At the PBEsol level, Rh3La2Ge in No. 166 shows a product of resistivity and electron mean free path in the ab plane of 16.65 10⁻¹⁶ Ω m², a (ρλ)_c of 10.28 10⁻¹⁶ Ω m² and a VRH Poisson's ratio of 0.378.

At the PBEsol level, Ru2Ni in P-3m1 (+1.6% biaxial strain in the (0001) plane) shows a product of resistivity and electron mean free path in the ab plane of 3.837 10⁻¹⁶ Ω m², a (ρλ)_c of 6.429 10⁻¹⁶ Ω m² and an avg. in-plane stress (+ = tension) of 9.774 GPa.

According to PBEsol, hexagonal close-packed aluminium has a product of resistivity and electron mean free path in the ab plane of 4.949 10⁻¹⁶ Ω m² and a (ρλ)_c of 4.433 10⁻¹⁶ Ω m².

According to PBEsol, ZnCu3V2 in No. 123 has a product of resistivity and electron mean free path in the ab plane of 5.474 10⁻¹⁶ Ω m², a (ρλ)_c of 13.91 10⁻¹⁶ Ω m², a VRH Poisson's ratio of 0.349, a longitudinal sound velocity vl (polycrystalline) of 5.483 km/s, a polycrystalline shear wave velocity of 2.639 km/s and a Debye temperature (elastic) of 384.2 K.

According to r2SCAN, AgZrTi in No. 107 has a product of resistivity and electron mean free path in the ab plane of 19.50 10⁻¹⁶ Ω m² and a (ρλ)_c of 15.97 10⁻¹⁶ Ω m².

According to PBEsol, Rh3WTi2 in No. 123 has a product of resistivity and electron mean free path in the ab plane of 6.551 10⁻¹⁶ Ω m², a (ρλ)_c of 7.362 10⁻¹⁶ Ω m², a VRH Poisson's ratio of 0.348, a longitudinal sound velocity vl (polycrystalline) of 5.587 km/s, a polycrystalline shear wave velocity of 2.699 km/s and a Debye temperature (elastic) of 371.4 K.

According to r2SCAN, CuLi2 in No. 139 (on the lattice of Ag2Cu) has a product of resistivity and electron mean free path in the ab plane of 8.682 10⁻¹⁶ Ω m² and a (ρλ)_c of 12.64 10⁻¹⁶ Ω m².

According to PBEsol, MgBa in No. 123 has a product of resistivity and electron mean free path in the ab plane of 17.69 10⁻¹⁶ Ω m² and a (ρλ)_c of 17.86 10⁻¹⁶ Ω m².

At the r2SCAN+D3(BJ) level, metallic rhodium (Rh) in No. 166 shows a product of resistivity and electron mean free path in the ab plane of 3.982 10⁻¹⁶ Ω m² and a (ρλ)_c of 4.331 10⁻¹⁶ Ω m².

At the r2SCAN level, LuCaS2 in No. 123 shows a product of resistivity and electron mean free path in the ab plane of 16.20 10⁻¹⁶ Ω m² and a (ρλ)_c of 18.08 10⁻¹⁶ Ω m².

According to PBEsol, AgPt2LaSi2 in No. 164 has a product of resistivity and electron mean free path in the ab plane of 8.956 10⁻¹⁶ Ω m², a (ρλ)_c of 21.70 10⁻¹⁶ Ω m², a VRH Poisson's ratio of 0.360, a longitudinal sound velocity vl (polycrystalline) of 4.278 km/s, a polycrystalline shear wave velocity of 2.000 km/s and a Debye temperature (elastic) of 254.8 K.

At the r2SCAN level, TaNiCu in P-6m2 shows a product of resistivity and electron mean free path in the ab plane of 8.799 10⁻¹⁶ Ω m² and a (ρλ)_c of 6.555 10⁻¹⁶ Ω m².

At the r2SCAN level, SnTiMg2 in No. 123 shows a product of resistivity and electron mean free path in the ab plane of 16.11 10⁻¹⁶ Ω m² and a (ρλ)_c of 18.77 10⁻¹⁶ Ω m².

At the LDA level, AuPd in No. 166 shows a product of resistivity and electron mean free path in the ab plane of 7.967 10⁻¹⁶ Ω m² and a (ρλ)_c of 12.87 10⁻¹⁶ Ω m².

At the r2SCAN level, GaPt2Mg in No. 139 shows a product of resistivity and electron mean free path in the ab plane of 20.04 10⁻¹⁶ Ω m² and a (ρλ)_c of 6.734 10⁻¹⁶ Ω m².